harmonic transition-state theory on r2SCAN+rVV10//rev-vdW-DF2 predicts that the reaction Pt(CH3)2(Cp)* → Pt(CH3)(Cp)* + CH3* on Si-terminated PtSi(011) (axes b < a < c) (remark: the same calculation in rev-vdW-DF2 missed its lab check on barriers; the surface itself rearranges) has a log₁₀(k_−1/s⁻¹), reverse step, per site with θ = 1 for each reacting adsorbate, T = 300 °C of -3.3.
r²SCAN predicts that the recoil ejection of O from the surface of reconstructed a-HfO2 surface with F (O bonded to 2 Hf atoms of the slab and 2.49 Å lower than the highest atom, initial velocity along the outward normal, 1.19 nm² supercell, T = 0 K) (remark: not checked against measurements; a learned potential made the glass) has an energy cost of removing a neutral oxygen atom with all atomic positions fixed of 10.15 eV.
RPBE on PBEsol geometries gives Ag interstitial at the 1/2⟨110⟩ edge dislocation in Ag (Fm-3m, no. 225) (Burgers vector b = 1/2⟨110⟩, ξ = ⟨112⟩, glide on (111), linear defect density of 1 per 9.9 Å) (remark: the same calculation in r2SCAN missed its lab check; may not be converged with the cell's size) a dislocation binding energy Eb (Eb > 0 means attraction) of 1.42 eV.
r²SCAN gives La interstitial in a-Zr2Al2O7 (charge state +3, EF at midgap, averaged over the lowest-energy site of each cell) (remark: not checked against measurements; a learned potential made the glass) an insertion energy relative to bulk La of -4.52 eV and a solution energy relative to a free La atom of -8.45 eV.
GGA-PBEsol gives the band of the Si-N stretch of NH2 bonded to Si (mixed with the motion of the slab's own bonds; one mode per cell) at the reacting site after the step N-HfCl3* + N2H4 → N-HfCl2(NHNH2)* + HCl (earlier: HfCl4 binds at N-H and loses Cl as HCl) on β-Si3N4(0001) with 6.0 NH2/nm² and 6.0 NH/nm² (lateral cell size 1.5 nm²) (remark: the product may have lower forms) a d_avg of the bonds involved in the stretching mode of 1.712 Å.
DD-RSH-CAM gives Mg-site In in ordered Mg0.25Zn0.75Se (P-43m, no. 215) (alloy with an ordered atomic arrangement) a closest indium–selenium distance, charge state +1 of 2.56 Å, an off-centre displacement of the In atom at charge +1 of 0.01 Å, a closest indium–selenium distance, charge state -1 of 2.74 Å and an off-centre displacement of the In atom at charge -1 of 1.37 Å.
RPBE//rev-vdW-DF2 gives SiH3SiH2 adsorbed on CsCl-type RuSi(110), Ru/Si termination, F precoverage 14.4 nm⁻² (simulation cell of 0.97 nm² in the surface plane) (remark: the same calculation in rev-vdW-DF2 missed its lab check on clean surfaces; the surface itself rearranges; the layer rearranges into a lower form than its reference; an adsorbed state may be short-lived; a bond is so stretched that an adsorbate may be little more than its pieces; the search may have missed a lower arrangement of the layer; may include a further rebuilding of the surface; the layer is metastable; the clean surface was searched harder than the layer) a ΔE_ads relative to the clean surface (positive = weaker adsorption) of 3.02 eV.
ωB97M-V/SMD//B3LYP-D4 with no outer waters gives aqueous [Cd(SO4)(OH)(H2O)3]⁻ (distorted trigonal bipyramidal, singlet, ligand bound by 1 sulfuryl O; ligand, in any protonation state: sulfate) a Wiberg bond order from Cd to the ligand's sulphuryl O of 0.11, a WBO(Cd–OH) of 0.28, a lowest Cd–O(H2O) WBI of 0.08 and a max Wiberg BO for Cd–aqua bonds of 0.11.
r2SCAN+rVV10 predicts that the etch step F2(g) → F (on a further Si and a further Si) + F (on the site's neighbour Si), with the surface's Si-Si parted (the first reaction of F2 near the Si-Si dimer bond of (*Si)2(*SiH)SiH; biaxially strained by -2%) on (100) silicon with a 2×1 dimer reconstruction and every dimer atom singly H-terminated (periodic slab with a lateral area of 1.14 nm²) (remark: its k-points omit Γ, so the gap may be too wide) has a vacuum-aligned HOMO level of the starting slab of -5.05 eV and a pre-reaction lowest unoccupied energy level of the slab with respect to vacuum of -3.39 eV.
HSE gives the oxygen vacancy with added NH near the interface of amorphous Al2O3 on β-Ga2O3(-201) (1.1 Å from interface 1 on the β-Ga2O3 side) (remark: one site in one model; not checked against measurements) a binding energy (positive if bound) relative to a free NH radical, charge 0 before and after of 5.12 eV, a binding energy (positive if bound) relative to a free NH radical (Fermi level at mid-gap of β-Ga2O3) of 4.55 eV and a binding energy (positive if bound) relative to a free NH radical (Fermi level at the CBM of β-Ga2O3) of 5.12 eV.
transition-state theory on HSE06-D3(BJ)//r2SCAN+rVV10 with a ωB97M-V cluster correction predicts that the etch step (*Ge)2(*GeH)Ge(OH) + HCl(g) → (*Ge)2(*GeH)GeCl + H2O(g) (HCl replacing OH) on (2×1)-reconstructed Ge(100) surface with one OH/H pair on every dimer and all OH on the same side of the row (at the Ge initially bonded to O at 1.80 Å and to Ge at 2.44, 2.45 and 2.52 Å, breaking its 1.80 Å bond, 1.28 nm² cell) (remark: r2SCAN+rVV10 missed its lab check on barriers; a higher saddle may lie on the way; a proton is already shared or passed in the adsorbed state; the saddle covers only a later part of the step) has a base-10 logarithm of the first-order rate constant in s⁻¹ for reaction of the adsorbed reactant at 25 °C of 9.0, a base-10 logarithm of the first-order rate constant in s⁻¹ for reaction of the adsorbed reactant at 250 °C of 10.7 and a base-10 logarithm of the first-order rate constant in s⁻¹ for reaction of the adsorbed reactant at 600 °C of 11.7.
r2SCAN+rVV10 + harmonic transition-state theory on rescaled r2SCAN geometries and vibrations predicts that interstitial B diffusion in Ti2CN (I4_1/amd, no. 141) (fast-diffusion direction, parallel to the (001) plane) (remark: not checked against measurements; most of the impurity would be trapped at vacancies, so a measured diffusivity would be lower) has a log₁₀[D(100 °C)/(m² s⁻¹)] of -22.2, a log₁₀[D(400 °C)/(m² s⁻¹)] of -15.3, a log₁₀[D(800 °C)/(m² s⁻¹)] of -12.2, a diffusion Ea (local Arrhenius slope, 400 °C) of 1.14 eV and a base-10 logarithm of the Arrhenius prefactor for diffusion in m²/s at 400 °C of -6.8.
RPBE on rescaled r2SCAN geometries gives an extra F atom in amorphous Ti42Si8N50 (in one cell, at the most stable site, with nearby atoms Si 1.69, Ti 2.29, N 2.55 Å away, without zero-point energy) (remark: not checked against measurements; a most stable site has a host atom moved to another place, and a lower one may have been missed; a learned potential made the glass) a lowest site solution energy per atom referenced to gaseous F2 of -4.11 eV.
r2SCAN+rVV10 predicts that the reaction Ta-N + HBr → Ta-Br + H-N of one molecule with one Ta-N bond in glassy Ta3N5 (one scissile bond of 1.9 Å selected for a low-lying transition state, with 6 N around the target Ta and 2 Ta around the leaving N, whose other bond is at 145° to it) (remark: a learned potential made the glass; the molecule splits at another bond first; the attacked bond doesn't fully break) has a calculated HOMO–LUMO gap of the product cell at Γ of 1.65 eV.
HSE06 on r2SCAN geometries predicts that an H atom (neighbours Ga at 1.66 Å (which has 4 O), In at 1.99 Å (4 O); nearest O at 2.56 and 2.69 Å) at an O vacancy holding one H (charge +1; as H on metal; the missing O was bonded to 2 In and 1 Ga; nearest metals Ga at 1.8 Å, In at 2.1 Å, In at 2.6 Å, In at 3.2 Å and In at 3.7 Å) in a-In–Ga–Zn–O with cation ratio In:Ga:Zn = 3:1:1 (remark: such values missed their lab check, which had only other elements; a learned potential made the glass) has a ²H QCC (C_Q) of 0.057 MHz and an asymmetry parameter of the nuclear quadrupole interaction of 0.52.
HSE06 on r2SCAN+rVV10 geometries gives barium-doped tetragonal ZrO2 (space group P42/nmc) with Ba on 6.25% of its cation sites and compensating vacancies on 3.12% of its O sites (epitaxial constraint: polar phase (111), biaxial strain 0%, orientation of lowest energy for this phase, 1 SQS, Zr30Ba2O62) (remark: not checked against measurements; the tetragonal cell is distorted, and is tetragonal only on average) a HOMO offset relative to the polar Pca2_1 film, with levels aligned at the anions of 0.11 eV and a conduction band minimum relative to that of the polar Pca21 film (aligned at the anions) of 0.11 eV.
PBEsol ΔSCF on r2SCAN geometries predicts that Pt in an interstitial position in wurtzite GaN (charge +4, atom: Ga with 4 N at 1.82 to 2.19 Å, 1 Pt at 2.45 Å and 1 Ga at 2.61 Å, 2.5 Å from the defect) (remark: such values missed their lab check, which had only other elements) has a Ga 2p core-level shift relative to the perfect crystal of 2.39 eV.
PBEsol ΔSCF on r2SCAN+rVV10 geometries predicts that an O atom (bonded to C, and to Zr of the surface) of intact adsorbed acetone on pristine (-111) facet of m-ZrO2 (coverage 0.75 × 10¹⁴ cm⁻²) (remark: its lab check passed, but had no case like this; a bond of the surface opens) has an EB(O 1s) (adsorbate-free surface E_vac = 0, calibrated to one experimental line) of 535.82 eV and a XPS chemical shift of O 1s from the substrate component of 0.48 eV.
r2SCAN+rVV10//rev-vdW-DF2 gives the TiSi2(111) surface reaction SiHCl3* → SiCl3* + H* (C54 structure, Si-terminated slab, 8.8 at./nm² of preadsorbed Br) (simulation cell of 1.36 nm² in the surface plane) (remark: the same calculation in rev-vdW-DF2 missed its lab check on clean surfaces' barriers; the surface itself rearranges; the layer has a lower arrangement that the search missed; the search may have missed a lower arrangement of the layer; may include a further rebuilding of the surface; the layer is metastable) a forward activation barrier from the adsorbed reactant of 1.85 eV.
DD-PBE0 on HSE06 geometries predicts that Al-site Pt in alpha-Al2O3 (charge 0, spin 1/2, about C1 symmetry, nucleus: O with 4 Al at 1.82 to 2.01 Å, 4.26 Å from the atom with the most spin) (remark: the sign means little, as η is near 1) has an electric quadrupole interaction constant eQV_zz/h of O-17 of 2.17 MHz.
rev-vdW-DF2 predicts that the reaction Zr(N(CH3)2)2* → Zr(N(CH3)2)* + N(CH3)2* on Al-terminated D023-ZrAl3(110) (remark: this method missed its lab check; a much lower path may exist; no saddle was found on the path) has an E_max(proposed path) − E(adsorbed reactant) of 1.03 eV.
HSE06 on r2SCAN geometries gives a hydroxyl's H at an O vacancy holding two H (charge +2) in a-In-Zn-O (cation ratio In:Zn = 1:5) (remark: such values missed their lab check, which had only other elements; a learned potential made the glass; some sites include a lasting rearrangement of the glass) an unsigned quadrupolar coupling C_Q of the ²H nucleus, average of 6 sites of 0.201 MHz, a lowest absolute value of C_Q(²H) across 6 sites of 0.139 MHz, a magnitude of the ²H NQCC C_Q, highest of 6 sites of 0.281 MHz and a 1σ spread in the magnitude of C_Q(²H) across 6 sites of 0.056 MHz.
r²SCAN predicts that As-site C neighboring Ga on the As site in zincblende GaAs (F-43m, no. 216) (charge +1, atom: As with 4 Ga at 2.45 to 2.50 Å, 4.2 Å from the defect) (remark: the ground state's spin is unsure) has a ground-state Bader charge of As of -0.63 e and a Bader charge difference Δq of As (defective minus pristine crystal) of 0.04 e.
GGA-PBEsol predicts that Al in an interstitial position in α-quartz GeO2 (lowest-energy structure on the migration pathway) (remark: a rival form or path lies close; not checked against measurements) has an Ω_rel for q = +3 with EF at the valence-band maximum of 0.0 Å3 and a relaxation volume ΔV_rel of the +3 charge state, Fermi energy at the conduction band edge of 15.0 Å3.